As2O9Si3 in P-62c, no. 190 was studied in DFT (r2SCAN), where its density ρ equals 2.83 g/cm^3, its energy above the convex hull of competing phases equals 58 meV per atom and its atomization energy per atom equals 5.57 eV/atom. Within DFT-PBEsol, D019 Fe3Sn in P63/mmc, no. 194 is found to have a phonon-limited resistivity along the most conductive direction at 300 K of 13.18 μΩ-cm, a mean current spin polarization ⟨P⟩ (e-ph scattering only) of 55 %, an absolute value of the average spin polarisation of the phonon-limited current of 55 % and a maximum spin polarization of the phonon-limited current over all directions of 56 %. TlCu2SbS4 in C2221 was studied in hybrid DFT (HSE06), where its net magnetic moment μ equals 0.00 μB/atom. Within r2SCAN, from the optical spectrum, LiMg2Ga4 in I4/mmm is found to have an ω_p,intra of 7.94 eV. Bi3K3O18Ti4V2 in P2, no. 3 was studied in DFT (r2SCAN), where its G-modulus equals 42 GPa and its tensile modulus equals 105 GPa. Within DFT (r2SCAN), K2SrBeI4Br2 in Cmc21 is found to have a net magnetic moment μ of 0.00 μB/atom. In2P4SnZn in I-42m, no. 121 (temperature: 300) was studied in Boltzmann equation in PET-MAD, on a structure that the potential relaxed and DFT didn't, where its average lattice thermal conductivity at 300 K from the Boltzmann transport equation with a machine-learned potential equals 37.93 W/mK, its BTE-calculated κ_latt in the direction of easiest heat flow at 300 K (ML interatomic potential) equals 37.95 W/mK, its lattice thermal conductivity along the least conductive direction at 300 K (BTE, machine-learned potential) equals 37.90 W/mK, its lattice thermal conductivity anisotropy ratio κ_max/κ_min at 300 K (BTE, machine-learned potential) equals 1.00, its mean phonon thermal conductivity κ_ph at 300 K for isotopically pure material (Boltzmann transport, machine-learned force field) equals 40.37 W/mK and its average phonon broadening relative to mode frequency at 300 K from the BTE with a machine-learning force field equals 0.35 %. Hf2N2O in P1, no. 1 was studied in G₀W₀@r2SCAN (with r2SCAN's spin-orbit coupling added), where its calculated lowest direct energy gap at the G0W0 level including spin–orbit interaction equals 3.45 eV and its calculated G₀W₀+SOC gap difference E_g(direct) − E_g(fundamental) equals 0.21 eV.